Computed values

According to rev-vdW-DF2, the reaction Mo(cyclo[C(CH2CH2)CHCHCHCH])* → Mo* + cyclo[C(CH2CH2)CHCHCHCH]* on Mo(110) (remark: this method puts whole depositions too far uphill) has a surface reaction energy ΔE, each adsorbate in its own cell of -0.13 eV.
At the RPBE//rev-vdW-DF2 level, the reaction Ru(tmm)* + O* → Ru* + CH2C(CH2)CH2O* on Ru(0001) (tmm: trimethylenemethane) (remark: this method puts whole depositions too far uphill) shows a surface reaction energy ΔE, each adsorbate in its own cell of 0.86 eV.
At the RPBE//rev-vdW-DF2 level, IrF* dissociation to Ir* and F* on Ir(211) at a preadsorbed H coverage of 5.5 nm⁻² (slab area 1.09 × 10⁻¹⁴ cm² per cell) (remark: this method puts whole depositions too far uphill) shows a surface reaction energy ΔE, each adsorbate in its own cell of 1.07 eV.
At the r2SCAN+rVV10 level, the reaction O-[C8H11O2Si]* + Ru(EtCp)2 → O-Ru(EtCp)* + [C8H11O2Si]EtCp (Ru(EtCp)2 = bis(ethylcyclopentadienyl)ruthenium) at a full inhibitor layer of trimethoxy(phenyl)silane (bound by SiPh(OMe)3 + H* → SiC8H11O2* + CH4O; 2.1 per nm²) on non-crystalline SiO2 with 4.1 surface OH groups per square nanometer (1.45 nm² of surface per supercell) (remark: not checked against measurements; one patch of a glass that a learned potential made; the separated products may be too high; the slab has a lower form) shows an overall energy change of reaction from isolated reactants to isolated products of 3.65 eV.
At the r2SCAN+rVV10 level, the reaction Mo(CO)6 → MoC6O6(NH2)* (in which the surface's Si-N bond parts, with what it took from the surface in brackets) at a full inhibitor layer of acetylacetone (enol) (bound by Hacac + NH2* → C5H7O2* + NH3; 3.4 per nm²), less one molecule per cell, on amorphous Si3N4 with 4.3 NH2 and 4.3 NH per nm² (1.16 nm² cell) (remark: not checked against measurements; its edge-sharing tetrahedra may be unusually reactive; one patch of a glass that a learned potential made; the slab has a lower form) shows a reaction energy before product desorption, relative to the separated reactants of 0.11 eV.